Calculations on ordered In0.25Ga0.75N (space group Cm) (under biaxial strain of +1.5% in the (100) plane) with DFT (PBEsol) yield an a-axis lattice constant of 12.03 angstrom, a lattice parameter b of 3.315 angstrom, a length of lattice vector c of 5.764 angstrom, a calculated density of 6.243 g/cc, a nearest-neighbor distance averaged over all atoms of 1.978 angstrom and a min. Ga–1NN distance of 1.932 angstrom.
Calculations on Na2MnAlF7 (space group Imma) with PBE+U yield an a-axis lattice constant of 7.317 angstrom, a lattice parameter b of 10.48 angstrom and a length of lattice vector c of 7.558 angstrom.